Crystal & Space group & Case & Theory & Theoretical smallest direct gap [eV] \\
\hline
SnZnO$_2$ & P4mm & - & HSE06@PBE & 2.451 \\
Ga$_3$Al$_2$BN$_6$ & Cm & at 6 GPa & DFT (LDA) & 3.381 \\